Simulation summary

TASK gives HfGeO4 [P4/nbm] (remark: doubtful) a directionally averaged hole effective mass (harmonic mean) of 2.079 m_0.

PBEsol predicts that SnCd2Se2Te [P3m1] has an average volume per atom of 25.1 A^3/atom.

PET-MAD-S 1.6+D3(BJ) (machine-learned potential) predicts that CuAu-ordered Ga0.5Al0.5N has an average volume per atom of 10.8 A^3/atom.

r2SCAN gives orthorhombic GeSiW [#65] ((001)-plane biaxial strain: -1.2%) a mean density of states in a window of roughly ±0.2 eV centred on E_F of 0.121 states/eV per atom.

SevenNet-l3i5 (machine-learned potential) gives rhombohedral ordered ScIn0.5Al0.5O3 [#146] a frequency of the lowest Γ-point optical mode (negative values denote imaginary frequencies) of 158.8 cm⁻¹.

MACE-MPA-0 (machine-learned potential) gives tetragonal Ge2NbSn [#115] an average volume per atom of 27.7 A^3/atom.

revPBE gives tetragonal ordered Ge0.25Si0.75 [#115] an average volume per atom of 21.6 A^3/atom.

PBEsol predicts that cubic PPb2S6Y [#225] has a formation energy per atom of -0.48 eV per atom.